First-principles data

Task: estimate the r²SCAN result for a Ga atom (bonded to 4 O; 2.57 Å from the defect) at an O vacancy (charge +2; the missing O was bonded to 2 In and 1 Ga; nearest metals Ga at 2.1 Å, In at 2.5 Å, In at 2.5 Å, Ga at 2.6 Å and Ga at 3.3 Å) in amorphous InGaZnO4 (remark: such values missed their lab check; a learned potential made the glass).
Answer: gallium-71 quadrupolar coupling C_Q 12.9 MHz and asymmetry η_Q of the quadrupole coupling tensor 0.84